Formula  System  Functional  Remark  Result
SiHI2/IrSi(011) (b < a < c setting, Si-terminated) with 8.9 Cl/nm² preadsorbed  simulation cell of 1.57 nm² in the surface plane  rev-vdW-DF2  this method missed its lab check on clean surfaces  formation energy (gas-phase references: HI, SiH4, H2) -2.39 eV
CH3CH2O on CO-precovered Ru(0001) (9.8 CO/nm²)  simulation cell of 1.02 nm² in the surface plane  r2SCAN+rVV10//rev-vdW-DF2  the same calculation in rev-vdW-DF2 missed its lab check on clean surfaces  formation energy (gas-phase references: CH4, H2O, H2) 0.74 eV; change in E_ads with respect to the pristine surface (positive = less strongly bound) 0.02 eV
cyclic CCHCHCHCH adsorbed on the Ir(100) surface  -  optB88-vdW//rev-vdW-DF2  the same calculation in rev-vdW-DF2 missed its lab check  formation energy referenced to gas-phase CH4 and H2 4.21 eV
interstitial oxygen in amorphous indium gallium oxide (In:Ga = 1:1)  at a site where it rests at charge 0 as a peroxide ion, with O bonded to Ga at 1.89 Å, In at 2.21 Å, and O bonded to In at 2.15 Å, Ga at 2.27 Å, In at 2.37 Å, Fermi level at the conduction band minimum, against ½O2  HSE06 (relaxed in HSE06)  a learned potential made the glass; not checked against measurements, and a related check on crystals missed; one site in one model  formation energy in charge state -1 0.21 eV; formation energy in charge state -2 -1.09 eV